Compound, Symmetry, Case, Method, Result
Pb2HgO6S, P-1, -, DFT-r2SCAN, shear modulus 13 GPa; Young's modulus 34 GPa
Ir16O45(NO3), R32, no spin, DFT-r2SCAN, density 9.29 g/cm³; cohesive energy 4.49 eV/atom; states at Fermi level 0.487 per eV per atom
BaHg2Bi, Fm-3m, -, r2SCAN+rVV10, formation energy -0.58 eV/atom
GaTa2, I4/mcm, -, "a learned potential, on slabs that it relaxed and DFT didn't", "mean surface energy of the equilibrium shape, from slabs that a learned potential relaxed and DFT didn't 2.81 J/m²; share of the equilibrium shape on its main form of face, from slabs that a learned potential relaxed and DFT didn't 29 %; flatness of the equilibrium shape, from slabs that a learned potential relaxed and DFT didn't 1.07; elongation of the equilibrium shape, from slabs that a learned potential relaxed and DFT didn't 1; sphericity of the equilibrium shape, from slabs that a learned potential relaxed and DFT didn't 0.98"